DFT results

crystal  space group  system  functional  remark  transition level above the valence band top at a hydrostatic volume change of -1.5% (+1/0) [eV]  transition level above the valence band top at a hydrostatic volume change of +1.5% (+1/0) [eV]  transition level above the valence band top at -2% biaxial strain in the (001) plane in the most favourable orientation (+1/0) [eV]  transition level above the valence band top at +2% biaxial strain in the (001) plane in the most favourable orientation (+1/0) [eV]  transition level above the valence band top at -1% strain under uniaxial stress along [110] in the most favourable orientation (+1/0) [eV]  transition level above the valence band top at +1% strain under uniaxial stress along [110] in the most favourable orientation (+1/0) [eV]
3C-SiC  F-43m  Pt on Si's site, in its lowest form at each charge  HSE06  the spin is unsure; not checked against measurements  1.232  1.204  1.227  0.965  1.165  1.174